First-principles data

We ran r2SCAN on the (001) surface of Nb3Ru (Cmcm) (6.8 Å film) and found that its avg. NN distance r_NN is 2.709 Å, its geometric slab thickness excluding atomic radii is 4.636 Å and its minimum interatomic distance is 2.607 Å. We ran rMS-RPBEl on a CaNiSi2(11-20) slab (P63/mmc) (5.8 Å thin film) (remark: doubtful: it includes the strain energy of another functional's geometry) and found that its surface formation energy is 1.07 J m-2. We ran HSE06 on the (010) surface of In3NAsSb (Cm) (6.1 Å film) and found that its calculated band-gap energy is 1.17 eV. We ran SCAN+rVV10 on C replacing N in Sc3NO3 (P21/m) (1 of 4 replaced) and found that its net μ_spin per cell is 0.999 Bohr magnetons and its maximum spin magnetic moment on a single atom is 0.319 Bohr magnetons. We ran r2SCAN on neutral antisite Al on the Nb sublattice (site 2 of 2) in Ti3Nb2Ru6Al (Pmm2) (24 atoms per supercell) and found that its electronic density of states near the Fermi level (within about 0.4 eV) is 0.235 states/eV per atom. When the (110) surface of IrRhAl2 (Fm-3m) (6.3 Å film) is calculated with BEEF-vdW (remark: doubtful), the electronic density of states near the Fermi level (within about 0.2 eV) is 0.468 states/eV per atom. We ran PBEsol on RuCo2GeSi2 (P4mm) and found that its magnetization M is 0.12 μB/atom. We ran PBEsol on NbMo3 (P4/mmm) and found that its electronic density of states near the Fermi level (within about 0.4 eV) is 0.542 states/eV per atom. When Y2PtAg (P4/mmm) is calculated with r²SCAN+SOC, the electronic density of states near the Fermi level (within about 0.4 eV) is 0.625 states/eV per atom. We ran SevenNet-0 (machine-learned potential) on K2Hg2SO3Cl4 (P21/m) and found that its formation energy is -1.31 eV/atom. When a (001) film of DyTiGe (about 8 Å thick, with Sc for the outermost Dy) is calculated with HSEsol, the calculated band-gap energy is 0.00 eV. We ran HSE12 on a (001) slab of GaP (gallium phosphide) (P42/mnm) (5.8 Å thin film) and found that its calculated lowest direct bandgap is 1.865 eV. Experimentally, bulk GaP (zincblende, F-43m) has a smallest direct gap of 2.78 eV (300 K). We ran PBEsol on a KCuTe(11-20) slab (P63/mmc) (4.4 Å thin film) and found that its conduction band minimum below the vacuum level is 2.02 eV. We ran BEEF-vdW on Se replacing S (site 3 of 4) in LiMoS2 (P-1) (1 of 24 replaced) and found that its calculated maximum bandgap in the neighbourhood of the Fermi energy is 1.009 eV and its calculated E_gap (HOMO-LUMO) is 1.009 eV. We ran HISS on Cu3NiAl6 (Amm2) and found that its calculated band-gap energy is 0.00 eV. When a BaVAs2O8(100) slab (C2/m) (4.1 Å thin film) is calculated with HSE06, the magnetization M is 0.08 μB/atom.